DFT results

| crystal | space group | system | method | remark | half-trace of the in-plane stress tensor (compression negative) [GPa] |
|---|---|---|---|---|---|
| NaPF₆ | Fm3̄m, no. 225 | +3% biaxial strain in the (001) plane | PBEsol | - | 1.366 |
| zinc-blende ZnS | F4̄3m, no. 216 | -1% biaxial strain in the (001) plane | PBEsol | doubtful | -1.164 |
| 3R-CuAlO₂ | - | -0.5% biaxial strain in the (0001) plane | PBEsol | doubtful | -1.817 |
| wurtzite GaN | - | +0.75% biaxial strain in the (0001) plane | PBEsol | doubtful | 2.850 |
| bcc Li | - | -2.25% biaxial strain in the (111) plane | MEAM (force field) | - | -0.320 |
| GaBNAs | P6̄m2, no. 187 | -1% biaxial strain in the (0001) plane | PBE+D3(BJ) | doubtful | -5.692 |
| GaAlP2 | P-4m2 | +3.6% biaxial strain in the (110) plane | PBEsol | doubtful | 4.125 |
| CuAu-ordered Ga₀.₅Al₀.₅N | - | +1% biaxial strain in the (001) plane, other dimensions held | PBEsol | doubtful | 4.052 |
| infinite-layer CaCuO₂ | - | +2% biaxial strain in the (100) plane | PBE+D3(BJ) | doubtful | 4.091 |
| hexagonal graphite (C) | - | -1.2% biaxial strain in the (0001) plane | rev-vdW-DF2 | - | -15.97 |
| cubic ZnSe | - | +1.6% biaxial strain in the (001) plane | PBE | doubtful | 1.134 |
| CsCl-type MgAg | - | +3% biaxial strain in the (001) plane | PBE+D3(BJ) | doubtful: the k-mesh, or the interpolation on it, may be too coarse | 2.881 |